Simulation summary

* alpha-GaN, V_{Ga}-O_{N}, spin-3/2 center with charge +1, near-Cs symmetry: r²SCAN on HSE06 geometries (remark: a state with opposed spins is lower; the ground state is unsure) total net spin on gallium atoms -0.04 electrons, total net spin on nitrogen atoms 3.03 electrons, total net spin on oxygen atoms 0.02 electrons
* InGaZnO4 (P2/m), Sn on In's site next to a vacancy of In, Ga and Zn ordered in rows, charge -1, spin 1/2, on the In site with 6 O at a mean 2.19 Å and the In site with 6 O at a mean 2.19 Å, about C1 symmetry: r²SCAN on HSE06 geometries total net spin on gallium atoms 0.00 electrons, total net spin on indium atoms -0.01 electrons, total net spin on oxygen atoms 0.99 electrons, total net spin on tin atoms 0.00 electrons, total net spin on zinc atoms 0.03 electrons